Compound; Space group; Case; Theory; Electronic density of states near the Fermi level (within about 0.4 eV) [states/eV per atom]
Ge2 Pd1 Pt3 Si2; No. 6; substitutional Al impurity at the Si site (8-fold site), on 1 of 8 sublattice sites; r²SCAN; 0.241
C3 Ti2 Zr1; No. 164; -; r2SCAN+SOC; 0.138
C1 Hf1 N3 Ti3; No. 123; neutral Hf-site vacancy, periodic cell with 32 atoms; GGA-PBEsol; 0.331
Pb3 Si3 Sn2; No. 156; substitutional P impurity at the Si site (site 1 of 3), with 16.7% phosphorus; r2SCAN+D3(BJ); 0.195